Simulation summary

- 4-layer WSe2 with AbA BcB CaC AbA stacking, bottom-up stacking notation, uppercase anions, clamped-ion calculation with symmetric dual-gate doping and 300 K carriers: rev-vdW-DF2 with spin-orbit coupling (remark: not checked against measurements) fractional carrier population of layer 1 from the bottom at a p-type doping of 3×10¹³ cm⁻² 0.23, fractional carrier population of layer 2 from the bottom at a p-type doping of 3×10¹³ cm⁻² 0.16, fractional carrier population of layer 3 from the bottom at a p-type doping of 3×10¹³ cm⁻² 0.18, fractional carrier population of layer 4 from the bottom at a p-type doping of 3×10¹³ cm⁻² 0.42, fractional carrier population of layer 1 from the bottom at a p-type doping of 1×10¹³ cm⁻² 0.08, fractional carrier population of layer 2 from the bottom at a p-type doping of 1×10¹³ cm⁻² 0.19